First-principles data

Crystal & Space group & System & Theory & EA [eV] \\
\hline
Ag3Co(CN)6 & No. 162 & (10-10)-oriented surface, half a plane of Ag termination above 2 N, from the bulk band edges & HSE & 2.53 \\
Ge5Te4S & Imm2 & (010) surface, ending in Ge over Te, from the bulk band edges & HSE & 3.86 \\
ScSnTaO6 & No. 102 & (100)-oriented surface, 3 O termination above ScSnTa, from the bulk band edges & HSE & 4.67 \\
ZnSb2F12 & P-1 & (001) surface, ending in F over F, F and Sb, from the bulk band edges & r2SCAN+rVV10 & 6.17 \\
Ag2InGaSe4 & I-4 & (102) surface, ending in Se over Ag2InGaSe2, from the bulk band edges & r2SCAN+rVV10 & 5.07 \\
kesterite Ag2ZnSiSe4 & - & (110)-oriented surface, half a plane of AgZn termination above Se, from the bulk band edges & r²SCAN & 4.35 \\
Sr2GeO4 & Fddd & (001) surface, ending in 2 O over Sr2Ge, from the bulk band edges & r²SCAN & 2.29 \\
Ag2MgSnSe4 & No. 82 & (112)-oriented surface, Se (out of 4 Se) termination above Ag2MgSn, from the bulk band edges & HSE & 5.70 \\
Zn2P2S6 & No. 12 & (010)-oriented surface, ZnS2 termination above P2S2, from the bulk band edges & HSE & 3.27 \\
C10H8CoN6O4S2 & No. 2 & (100)-oriented surface, 2 H (out of CH2O) termination above S and 2 C, from the bulk band edges & r2SCAN+rVV10 & 4.57 \\
La2NiO3F2 & Cccm & (110) surface, ending in F over Ni, from the bulk band edges & r2SCAN+U & 1.97 \\
Cu2InGaS4 & No. 82 & (101)-oriented surface, S termination above In, S and Ga, from the bulk band edges & r²SCAN & 4.51 \\